With r2SCAN+rVV10 and r2SCAN, we obtain for Bi$_{2}$Sr$_{3}$Se$_{6}$ (space group No. 166) a hole Frohlich coupling of 2.17, a hole polaron binding of 41 meV and a hole polaron mass of 1.3 m_e. Calculations on interstitial Ba in Ba5Ta4O15 (space group P-3m1) with r2SCAN with HSE06 band edges yield a transition level above valence band (+2/+1) of 4.49 eV and a transition level below conduction band (+2/+1) of 0.04 eV. Calculations on the 193Ir Mössbauer spectrum of IrRh$_{2}$K$_{3}$Se$_{6}$ (space group No. 12) with r2SCAN yield a quadrupole splitting (Ir) of 1.16 mm/s, a field gradient Vzz (Ir) of 7.55 ×10²¹ V/m² and a field gradient's asymmetry (Ir) of 0.00. Calculations on SnMoTi (space group No. 139) with r2SCAN yield a universal anisotropy index of 0.04. Calculations on Ga$_{2}$Ir$_{2}$FeTi$_{2}$Mg (space group No. 115) with r2SCAN+SOC yield an orbital moments (spins along c, Fe) of 0.075 μB and an orbital moments (spins along a, Fe) of 0.069 μB. Calculations on C6H4N10S2Zn (space group C2/c) with r2SCAN+SOC (remark: The undoped crystal's own electrons and holes change the coefficient by 10 μV/K or more up to 10¹⁸ per cm³ at 900 K, and the second set's often at heavier doping and lower temperature too. Those values hang on the gap, and on giving electrons and holes the same relaxation time. r2SCAN usually makes a gap too narrow. HSE06 gives these bands a gap of 2.39 eV; The holes are so heavy that they may hop rather than move in bands, which the calculation assumes) yield a undoped Seebeck coefficient (900 K) of -160 μV/K. With r2SCAN+rVV10, we obtain for the 197Au Mössbauer spectrum of HfAuBa$_{2}$Te$_{5}$ (space group No. 36) a quadrupole splitting (Au) of 3.15 mm/s, a field gradient Vzz (Au) of 28.2 ×10²¹ V/m² and a field gradient's asymmetry (Au) of 0.57. Calculations on Co$_{3}$LaB (space group No. 74) with r2SCAN+SOC yield a magnetic anisotropy constant of 0.021 MJ/m³ and a magnetic anisotropy energy of 0.0033 meV per magnetic atom. With r2SCAN, we obtain for the 197Au Mössbauer spectrum of Sc6Cu5Au (space group Cmmm) a quadrupole splitting (Au) of -0.14 mm/s, a field gradient Vzz (Au) of -1.32 ×10²¹ V/m² and a field gradient's asymmetry (Au) of 0.41. Calculations on vanadium incorporated on the Y sublattice in YLa$_{3}$O$_{6}$ (space group No. 148) (Wyckoff site 3a, (x, y, z) = (0, 0, 0), atomic chemical potentials minimizing the defect formation energy) with r2SCAN with HSE06 band edges yield a formation energy with Fermi level at valence band top (charge +2) of -4.65 eV, a formation energy with Fermi level at valence band top (charge +1) of -2.31 eV, a formation energy with Fermi level at valence band top (charge 0) of 0.82 eV and a formation energy with Fermi level at valence band top (charge -1) of 4.96 eV. Calculations on Zn$_{2}$AgSr$_{5}$ (space group No. 140) with r2SCAN yield a cohesive energy of 2.01 eV/atom, a states at Fermi level of 0.81 per eV per atom, an unenhanced Sommerfeld coefficient of 15.20 mJ/(mol K²) and a density of 3.91 g/cm³. Calculations on RbPtS$_{2}$O$_{8}$ (space group No. 2) with r2SCAN yield a mean phonon frequency (Rb) of 71 cm-1, a mean phonon frequency (Pt) of 147 cm-1, a mean phonon frequency (S) of 645 cm-1 and a mean phonon frequency (O) of 513 cm-1. With r2SCAN, we obtain for AuCuSeS$_{3}$ (space group No. 11) a field gradient Vzz (Au) of 22.2 ×10²¹ V/m² and a field gradient's asymmetry (Au) of 0.13. With r2SCAN with HSE06's shift, we obtain for a-Ge$_{19}$Sb$_{50}$Se$_{31}$ (remark: a learned potential made the glass; this method failed a lab check: Tauc gap, between like materials) a calculated Tauc gap of 0.323 eV. Calculations on the Al$_{\mathrm{Zn}}$ defect in ordoñezite (zinc antimonate) (in the growth regime where the defect forms most readily) with r2SCAN with HSE06 band edges (remark: further charges may be stable) yield a formation energy with Fermi level at valence band top (charge 0) of 0.12 eV. With r2SCAN, we obtain for the 193Ir Mössbauer spectrum of Ni5IrZn4 (space group P4/mmm) a quadrupole splitting (Ir) of 0.24 mm/s, a field gradient Vzz (Ir) of 1.54 ×10²¹ V/m² and a field gradient's asymmetry (Ir) of 0.00.